orthorhombic ordered Ni5AlSe0.5S1.5 [Amm2, #38] by SevenNet-l3i5 (machine-learned potential) (remark: doubtful: it includes the strain energy of another functional's geometry) → Ni5AlSe2–Ni5AlS2 mixing energy (I4/mmm endmembers as reference) -0.525 meV per atom